DFT results

r2SCAN meta-GGA run on FeCo3 in P4/mmm finished: density = 8.63 g/cm³, energy above competing phases = 1 meV/atom, cohesive energy = 4.82 eV/atom, states at Fermi level = 0.62 per eV per atom
r2SCAN meta-GGA run on orthorhombic Co2H6ScTi in Amm2 finished: energy of formation = -0.4 eV per atom
r²SCAN+rVV10 run on orthorhombic InLiSeTe in I212121 finished: shear modulus = 13 GPa, Young's modulus = 35 GPa
r²SCAN+rVV10 run on Ba2Ca(BO3)2 in C2/m finished: energy of formation = -3.2 eV per atom
r²SCAN+rVV10 run on trigonal HfMnN2 in P3m1 finished: energy of formation = -1.4 eV per atom
DFT (PBE) run on rhombohedral F6PbPd in R-3 finished: energy of formation = -1.8 eV per atom
r2SCAN meta-GGA run on MnCo2P in Fm-3m finished: lead of parallel spins over the best other order = 225.8 meV per magnetic atom
DFT (PBE) run on cubic BeNi2Ta in Fm-3m finished: density = 10.46 g/cm³, energy above competing phases = 150 meV/atom, cohesive energy = 5.58 eV/atom, states at Fermi level = 0.87 per eV per atom